DFT results

Compound & Space group & System & Method & Remark & Result \\
\hline
Rb$_3$Sb$_2$Br$_9$ (10$\bar{1}$1) & P$\bar{3}$m1 & terminated by a half-occupied layer of Br over RbBr, from the bulk band edges & r2SCAN+rVV10 & - & EA 3.61 eV \\
LiZnI3 & P-1 & - & r2SCAN+rVV10 & - & minimum zinc–iodine bond distance d$_{min}$ 2.53 Å; minimum lithium–iodine bond distance d$_{min}$ 2.67 Å \\
Zr0.75Ce0.25O2 & P21/c & random alloy & r²SCAN & - & E$_{mix}$ 53.1 meV per atom; interaction parameter Ω 0.850 eV per shared site; density ρ 6.02 g/cm3; relative volume deviation from Vegard's law 2.0 % \\
orthorhombic perovskite FeTmO$_3$ (001) & - & terminated by O over 2 O and Tm, from the bulk band edges & HSE06 & 4f levels left out & EA 2.46 eV \\
Cd$_3$SeS$_2$ & Fdd2 & fluorine dopant on a selenium site (FSe) & DD-RSH-CAM & - & (+1/0) donor level above the valence band 2.41 eV; (+1/0) donor level below the conduction band 0.02 eV \\
Al$_2$Cs$_3$Sb$_3$ & P2$_1$/m & carbon dopant on an antimony site (CSb), Wyckoff site 2e at 0.32, 0.25, 0.46, growth conditions giving the lowest defect formation energy & r2SCAN+rVV10 with HSE06 band edges & further charges may be stable & charge-state +3 formation energy (E$_F$ at the VB maximum) 2.00 eV; charge-state +2 formation energy (E$_F$ at the VB maximum) 1.60 eV; charge-state +1 formation energy (E$_F$ at the VB maximum) 1.42 eV; charge-state -1 formation energy (E$_F$ at the VB maximum) 2.33 eV \\
Ca3Ga2P4 & C2/c & (110) surface, ending in Ca over P, from the bulk band edges & HSE06 & - & E$_{vac}$ − E$_{VBM}$ 3.50 eV \\
quartz-type GeO$_2$ & - & fluorine dopant on an oxygen site (FO) & PBE0 & - & (+1/−1) transition level above the valence band 4.64 eV \\
NaCs$_2$C$_6$N$_9$ (21$\bar{3}$0) & P6$_3$/m & terminated by 0.5 N (out of NaN) over C, 2 N (out of CN$_2$), C, a half-occupied layer of N, Cs, C (out of CN$_2$), N, NaN$_{0.5}$ (out of NaN) and N & r²SCAN & - & Δz of surface N (positive away from the slab center) 0.52 Å \\
ilmenite-type ZnGeO$_3$ & R$\bar{3}$ & zinc antisite on the germanium site (ZnGe) & r2SCAN with HSE06 band edges & - & unpaired-electron count n$_{unp}$ at a net charge of 0 2; unpaired-electron count n$_{unp}$ at a net charge of -1 1; unpaired-electron count n$_{unp}$ at a net charge of -2 0.00 \\
Fe$_2$La$_2$I (10$\bar{1}$4) & P6$_3$/mmc & terminated by 2 La over Fe$_2$I & r2SCAN+rVV10 & - & azimuthally averaged tensile surface stress 0.3 N/m \\
Cu3Au-type Ir$_3$Hf (110) & - & terminated by a half-occupied layer of Ir over HfIr & r²SCAN & - & workfunction 4.48 eV \\
Cu$_3$Mn & Pm$\bar{3}$m & dilute Sn impurity & r²SCAN & it replaces Mn; with a chemical potential of -0.18 eV for the replaced atom & ΔH$_{sol}$ (elemental solute reference) -0.06 eV \\
Cu$_2$USi$_2$ (001) & I4/mmm & terminated by Si over U and, on the other side, terminated by 2 Cu over Si & r²SCAN & - & γ$_{avg}$ 1.89 J/m^2; mean tensile surface stress τ (in-plane average) 1.6 N/m \\
zavaritskite (BiOF) & P4/nmm & (100) face, terminated by BiOF over BiOF & r²SCAN & - & energy of the lowest unoccupied surface state below the CBM 0.42 eV; azimuthally averaged tensile surface stress 0.9 N/m \\
YOF & P2$_1$/c & oxygen monovacancy (VO) & r2SCAN with HSE06 band edges & further charges may be stable & (+2/+1) double donor level above the valence band 3.32 eV; (+2/+1) double donor level below the conduction band 3.33 eV; (+1/0) donor level above the valence band 4.41 eV; (+1/0) donor level below the conduction band 2.25 eV; (0/−1) acceptor level above the valence band 6.09 eV; (0/−1) acceptor level below the conduction band 0.57 eV \\
α-Al2O3 & R-3c & C on Al's site next to a vacancy of Al & HSE06 & C_Al–v_Al(-3) may not be converged & (−2/−3) triple acceptor level above the valence band 6.19 eV; (−2/−3) triple acceptor level below the conduction band 1.92 eV \\
ordered Si$_{0.5}$Ge$_{0.5}$ & - & interstitial magnesium diffusion, ordered zinc-blende, q = +2 & HSE06 & - & 3D migration barrier 0.94 eV \\
Al$_2$MgSiN$_4$ & I$\bar{4}$2m & lithium dopant on a magnesium site (LiMg), at the allowed chemical potentials that minimize its formation energy & r2SCAN with HSE06 band edges & further charges may be stable & defect formation energy at mid-gap 1.09 eV \\
Sr5V3O12F & P63/m & (10-11) surface, ending in half a plane of O over Sr, O, half a plane of O and SrVO & r²SCAN & - & Δz of surface O (positive away from the slab center) -0.07 Å \\
A15 IrV$_3$ (100) & - & terminated by a half-occupied layer of V over V$_2$Ir & r²SCAN & - & γ$_{avg}$ 3.21 J/m^2; mean tensile surface stress τ (in-plane average) 3.1 N/m \\
Ga$_3$FeY$_3$Ge$_2$ (0001) & P$\bar{6}$2m & terminated by Ga$_3$Ge$_2$ over Y$_3$Fe and, on the other side, terminated by Y$_3$Fe over Ga$_3$Ge$_2$ & r²SCAN & - & γ$_{avg}$ 1.77 J/m^2; mean tensile surface stress τ (in-plane average) 0.5 N/m \\
2H-WSe$_2$ & P6$_3$/mmc & lanthanum dopant on a tungsten site (LaW) & r2SCAN+rVV10 with HSE06 band edges & further charges may be stable & unpaired-electron count n$_{unp}$ at a net charge of 0 1; unpaired-electron count n$_{unp}$ at a net charge of -1 2; unpaired-electron count n$_{unp}$ at a net charge of -2 1 \\
LaYbSe3 & Cmcm & (010) surface, ending in half a plane of La over 2 Se & r2SCAN+rVV10 & - & workfunction 3.42 eV \\
Nb$_5$Ge$_{2.25}$Ga$_{0.75}$ & I4/mcm & randomly mixed alloy & r²SCAN & - & E$_f$ -0.52 eV/atom \\
InAl7N8 & Cm & N vacancy, site 4b at 0.03 0.27 0.19 & DD-RSH-CAM & further charges may be stable & E$_{ZPL}$ (electron capture, initial charge +2) 4.32 eV; lattice reorganization energy λ (e⁻ capture, initial q = +2) 0.93 eV; average phonon energy for electron capture in charge state +2 53 meV; lower limit of the Huang-Rhys parameter for electron capture at q = +2 17.6; classical barrier height E$_b$ for radiationless electron capture at defect charge +2 3.07 eV; emission peak energy for radiative electron capture in charge state +2 3.38 eV \\
Ca2Zn3Si & Fmmm & (111) surface, ending in ZnSi over 2 Ca & r²SCAN & - & workfunction 3.57 eV \\
K4HgAs2 & R-3m & (0001) surface, ending in K over As, from the bulk band edges & r2SCAN+rVV10 & - & E$_{vac}$ − E$_{VBM}$ 2.54 eV \\
LaCuW2O8 & P-1 & (010) surface, ending in O over O & r²SCAN & - & azimuthally averaged tensile surface stress 1.6 N/m \\
monoclinic HfO2 & P21/c & Si on Hf's site next to Ti on Hf's site & HSE06 & Si_Hf–Ti_Hf(-4) may not be converged; some electrons of Si_Hf(-2) may be the host's own & binding energy of the complex (positive = bound) for $\mathrm{Si_{Hf}}$′′ + $\mathrm{Ti_{Hf}}$′′ -> ($\mathrm{Si_{Hf}}$–$\mathrm{Ti_{Hf}}$)′′′′ -0.36 eV \\
Y$_2$SiO$_5$ & P2$_1$/c & carbon dopant on an oxygen site (CO), 4e Wyckoff site, (x, y, z) = (0.29, 0.07, 0.34) & r2SCAN with HSE06 band edges & - & (+4/+3) transition level above the valence band 2.38 eV; (+4/+3) transition level below the conduction band 4.14 eV; (−1/−2) double acceptor level above the valence band 4.05 eV; (−1/−2) double acceptor level below the conduction band 2.47 eV \\
4H-SrMnO3 & P63/mmc & (10-10) surface, ending in half a plane of Sr2O2 over 2 O & r2SCAN+U & - & energy of the lowest unoccupied surface state below the CBM 0.31 eV; azimuthally averaged tensile surface stress 0.1 N/m \\